Calculated properties

formula, symmetry, case, theory, result
Ta5Sb, "Cmmm, #65", -, r²SCAN, electronic density of states near the Fermi level (within about 0.2 eV) 0.660 states/eV per atom; structural energy difference relative to the P2/m form 1.98 meV atom⁻¹
H2VO3, "C2/c, #15", FM, LDA, electronic density of states near the Fermi level (within about 0.4 eV) 0.223 states/eV per atom; spin polarization ratio near the Fermi energy 96.81 %; largest local spin magnetic moment μ_spin 0.995 Bohr magnetons
MAX-phase Mo2GaC, -, [0001] axis strained uniaxially by -2.4%, LDA (VWN), electronic density of states near the Fermi level (within about 0.2 eV) 0.571 states/eV per atom
Mg6Te5Se, "C2/m, #12", -, MACE-MPA-0 (machine-learned potential), lowest zone-center optical phonon frequency (negative if imaginary) 52.79 cm⁻¹
FeCo2B, "Pnma, #62", "+2.4% (010) biaxial strain, out-of-plane dimension fixed", PBEsol, electronic density of states near the Fermi level (within about 0.4 eV) 0.946 states/eV per atom; spin polarization ratio near the Fermi energy -54.40 %; largest local spin magnetic moment μ_spin 2.415 Bohr magnetons; strain-induced change in total energy 16.66 meV atom⁻¹; average in-plane stress (tensile positive) 11.44 GPa
TaPd, P4/mmm, -, PBEsol, lowest zone-center optical phonon frequency (negative if imaginary) 130.1 cm⁻¹
Al8N2P4SbAs, Amm2, -, r²SCAN, volume per atom 19 Å^3/atom
LuGaB2O6, "R-3, #148", -, PBEsol, volume per atom 10 Å^3/atom